First-principles data

compound, symmetry, system, theory, remark, result, observed
Cs₂CeCl₆, Fm3̄m, -, HSE, -, calculated smallest direct gap 3.527 eV, -
Mg₂Zn₂S₃Se, Cmm2, -, HSE, -, calculated smallest direct gap 3.432 eV, -
CS2, Pbcn, at 2 GPa, HISS, -, calculated smallest direct gap 3.900 eV; hole mass (harmonic mean over directions) 0.862 m_e, -
Cs₂Hg₂Br₂I₃Cl, Pm, uniaxial strain ε = +1.6% along [001], r²SCAN, doubtful: the cell may not be fully relaxed, calculated smallest direct gap 2.518 eV, -
Ca₂GeS₄, P2₁/m, "[001] axis strained by +2.4%, remaining dimensions unchanged", revPBE0, -, calculated smallest direct gap 4.181 eV, -
Pb₂SnSTe₂, I4/mmm, 4.5 GPa, r2SCAN50, -, calculated smallest direct gap 1.781 eV, -
Pb₂Hf₇O₁₆, R3̄, -, MS0, -, calculated smallest direct gap 4.080 eV, -
Cu2HgSiS4, I-42m, -, GGA-PBEsol, -, calculated smallest direct gap 0.508 eV, -
In₂SeS, P6̄m2, (0001) in-plane biaxial strain of -1%, GW (G0W0 from PBE), -, calculated smallest direct gap 1.430 eV, -
ZnTe, Pnma, at 0.5 GPa, MS-PBEl, -, calculated smallest direct gap 1.673 eV, ZnTe (F-43m) at ambient pressure: band gap 2.3 eV (bulk)
NaRa₂ReO₆, Fm3̄m, -, DSH, -, calculated smallest direct gap 4.236 eV, -
Mg₅SSeTe₃, R3m, uniaxial strain ε = +1.2% along [11̄00], HSE, -, "calculated smallest direct gap 2.481 eV; energy relative to the unstrained cell 0.563 meV/atom; uniaxial stress, positive in tension 0.522 GPa", -